DFT results

crystal & symmetry & functional & remark & result \\
\hline
Au$_3$CoSn$_3$ & R-3, No. 148 & PET-OMat-S (machine-learned potential) & - & volume 21 Å^3/atom \\
CrHfF$_6$ & R-3, No. 148 & MACE-MPA-0 (machine-learned potential) & - & volume 18 Å^3/atom \\
Mg$_5$ZnSTe$_5$ & P3m1, No. 156 & PET-OMat-S+D3(BJ) (machine-learned potential) & - & ΔE$_f$ -0.8 eV per atom \\
Mn$_4$Al & I4/m, No. 87 & PET-OMat-S (machine-learned potential) & without LO-TO splitting & highest optical phonon frequency at Γ 391 cm⁻¹ \\
AsNO & I212121 & DFT-r2SCAN & - & theoretical minimum direct band gap 3.612 eV \\
Mg8Si3GeO16 & Pm & rigid-ion Morse (force field) & - & volume 11 Å^3/atom \\
Sc$_4$InSeS$_2$ & P2/m, No. 10 & HSE12s & - & volume 20 Å^3/atom \\
CsMoSeO$_6$ & P312, No. 149 & AM05+SOC & - & DOS within ~0.2 eV of E$_F$ 0.194 states/eV per atom \\